MACE-MPA-0 (machine-learned potential) gives Mg2NiO3 (Immm) (-1.5% uniaxial strain along [100], other dimensions held) a Γ-point frequency of the computational cell's topmost phonon branch of 524.8 1/cm, an energy relative to the unstrained structure of 2.141 meV per atom and a σ_uniaxial (tensile > 0) of -4.790 GPa.
BLYP gives 2H-CuYO2 ((0001) biaxial strain, ε = -0.5%) an atomic volume of 16.0 A^3/atom.
r²SCAN predicts that rhombohedral Cu2NiLa (R3m, no. 160) has an atomic volume of 17.9 A^3/atom.
PET-OMat-S (machine-learned potential) gives CuAgCdSnS2Se2 (P1) an atomic volume of 25.1 A^3/atom.
GGA-PBEsol gives Pt2Si (P-62m) a D(E) averaged from about 0.2 eV below to about 0.2 eV above EF of 0.203 states/eV per atom.
rev-vdW-DF2 predicts that orthorhombic ordered Ba2Sb0.5P0.5 (Cmcm, no. 63) (remark: doubtful) has a D(E) averaged from about 0.4 eV below to about 0.4 eV above EF of 0.524 states/eV per atom.
MS1 gives trigonal Au3Ca2 (P-3m1, no. 164) a formation energy from the elements of -0.59 eV/atom.
N12 gives cubic NbInF6 (Fm-3m, no. 225) (remark: without LO-TO splitting) a maximum zone-center phonon frequency (no LO-TO splitting) of 656 1/cm.